Calculated properties

With DFT-PBE, we obtain for CSi7 [P3m1, no. 156] (ε = +1.6% along [11-20], all other strain components zero) a mean nearest-neighbour (NN) spacing of 2.195 angstrom, a minimum distance from C to its nearest neighbors of 1.920 angstrom and a longest C–X distance (X = first-shell neighbor) of 1.920 angstrom.
Calculations on CLi4OSe6 [P31m, no. 157] (with the lattice vectors of Li4CS6O) with DFT-PBE yield a mean nearest-neighbour (NN) spacing of 2.123 angstrom and an avg. 1NN shell distance (Se site) of 1.918 angstrom.
With DFT-r2SCAN, we obtain for Ge2NiPt [Pmn2_1, no. 31] (biaxially strained by +1% in the (001) plane, cell otherwise fixed) a mean nearest-neighbour (NN) spacing of 2.436 angstrom, a minimum distance from Ge to its nearest neighbors of 2.421 angstrom and a longest Ge–X distance (X = first-shell neighbor) of 2.605 angstrom.
Calculations on a sheet of AlGaCdS4 with DFT-PBE yield a mean nearest-neighbour (NN) spacing of 2.392 angstrom, an out-of-plane distance between the outermost atoms of 9.571 angstrom, an a-axis lattice constant of 3.775 angstrom and a mean distance between the cadmium site and the 3 closest atoms of 2.428 angstrom.
With rVV10, we obtain for Ga3Ge2 [R-3m, no. 166] (with the lattice vectors of Sn3Ge2) (remark: doubtful: a control may not isolate what it is meant to, or may not be quite as described) a mean nearest-neighbour (NN) spacing of 2.924 angstrom and a mean distance between the gallium site and the 12 closest atoms of 3.425 angstrom.
Calculations on a sheet of MoSe2 (-1% biaxial strain in its plane) with DFT-r2SCAN yield a mean nearest-neighbour (NN) spacing of 2.525 angstrom, an out-of-plane distance between the outermost atoms of 3.333 angstrom, a minimum distance from Se to its nearest neighbors of 2.525 angstrom and a longest Se–X distance (X = first-shell neighbor) of 2.525 angstrom.
With DFT-PBE, we obtain for a freestanding sheet of PtS6TiZr (with the lattice vectors of HfZrTiS6) a mean nearest-neighbour (NN) spacing of 2.454 angstrom, an out-of-plane distance between the outermost atoms of 2.774 angstrom and a mean distance between the platinum site and the 6 closest atoms of 2.434 angstrom.
With DFT-PBE, we obtain for Ba3Nb2O9Sr [P-3m1, no. 164] (+6.75% shear deformation between [1-100] and [11-20]) a mean nearest-neighbour (NN) spacing of 2.162 angstrom and a minimum distance from Ba to its nearest neighbors of 2.770 angstrom.
Calculations on a sheet of Si with DFT-PBEsol yield a mean nearest-neighbour (NN) spacing of 2.245 angstrom, an out-of-plane distance between the outermost atoms of 0.000 angstrom, an a-axis lattice constant of 3.889 angstrom and a mean distance between the silicon site and the 3 closest atoms of 2.245 angstrom.
With DFT (LDA), we obtain for WC-type NNb (ε = +1% along [0001], all other strain components zero) a mean nearest-neighbour (NN) spacing of 2.213 angstrom, a minimum distance from Nb to its nearest neighbors of 2.213 angstrom and a longest Nb–X distance (X = first-shell neighbor) of 2.213 angstrom.
Calculations on a freestanding sheet of GaSe (with the lattice vectors of GaTe) with DFT-PBE yield a mean nearest-neighbour (NN) spacing of 2.517 angstrom, an out-of-plane distance between the outermost atoms of 4.991 angstrom and a mean distance between the selenium site and the 3 closest atoms of 2.580 angstrom.
Calculations on InNiSn [Cm, no. 8] (with the lattice vectors of AuInSn) with DFT (LDA) yield a mean nearest-neighbour (NN) spacing of 2.795 angstrom and a mean distance between the nickel site and the 8 closest atoms of 2.837 angstrom.